First-principles data

crystal	theory	remark	Ea from the adsorbed reactant [eV]
the reaction CH3NH* → CH3N* + H* on Ru(0001)	rev-vdW-DF2	this method missed its lab check	0.61